Simulation summary

At the DFT-PBEsol level, a substitutional Ti impurity at the Y site (TiY) (site 1 of 3) in triclinic Y6NiI10 (space group P-1) (1 of 12 replaced) shows a net spin moment of the cell of 1 μB and a largest spin moment on one atom of 0.769 μB. According to DFT (r2SCAN), Y5PtZn4 (space group P4/mmm) has a volume of 22.3 Å³/atom. At the hybrid DFT (HSE06) level, As substituting for Zn in Ag2ZnSiO4 (space group Pc) (1 in 4) (remark: doubtful: it includes the strain energy of another functional's geometry) shows a substitution energy of 3.16 eV. According to DFT-PBEsol, a neutral Ga vacancy (VGa) (next to 4 P) in tetragonal ordered GaP0.5As0.5 (space group P-4m2) (32 atoms per supercell, pure elements as reference) (remark: doubtful) has a defect formation energy of 3.94 eV.